First-principles data

[PBEsol] Hg3MgS2Se2 (space group Cmm2) (remark: doubtful: the gap is so narrow that the bands may be crossed or inverted): calculated minimum direct band gap = 0.099 eV